crystal & case & theory & light transmittance τ_v [%] & direct solar energy transmission [%] & spectral selectivity \\
\hline
cubic NbSrO3 & thickness: 50 & FDTD & 72.3 & 49 & 1.48 \\